Calculated properties

Al1 Ge3 Ti2 (space group Amm2); RPA on RPBE's orbitals, for r²SCAN+rVV10's lowest face; E_surf (RPA): 1.39 J/m2
Mg1 O3 V1 (space group R-3); HSE06; calculated band-gap energy: 3.09 eV
pyrochlore Sm2Pt2O7; HSE06 (remark: 4f levels left out); calculated band-gap energy: 2.82 eV
brownmillerite Sr2In2O5 (space group Ima2); HSE06; smallest vertical energy difference, up to 5 eV, between the electron band and the next band near the conduction band edge in HSE06: 2.85 eV